Computed values

According to PBE0@PBE, Hf2PbBaO6 (Pmm2) has a theoretical smallest valence-to-conduction band gap at the same k-point of 5.722 eV.